Simulation summary

r2SCAN meta-GGA run on Tl8Pb [I4/mmm, #139] finished: wavelength (dip in reflectance) = 560 nm, reflectance (dip in reflectance) = 72 %